hybrid DFT (HSE06) run on W on Ga's site near the interface of amorphous HfO2 on amorphous InGa3Zn2O8, 0.9 Å into the amorphous InGa3Zn2O8 from interface 2, at a site bonded to 4 O (remark: one site in one model; one charge is only metastable; the glass itself may hold the carrier; includes a wider rearrangement of the stack) finished: (+2/0) charge transition level above the VBM of amorphous HfO2 = 3.37 eV, CTL (+2/0) depth below the a-HfO2 CBM = 2.19 eV
PW6B95-D3(BJ)//ωB97X-D3(BJ) run on the product complex of the gas-phase ligand exchange Pt(CH3)2(cod) + AlI3 → Pt(CH3)(cod)I + Al(CH3)I2, singlet; cod: 1,5-cyclooctadiene (remark: not checked against measurements) finished: H(298 K) − ΣH(free reactants, 298 K) = -122.9 kJ/mol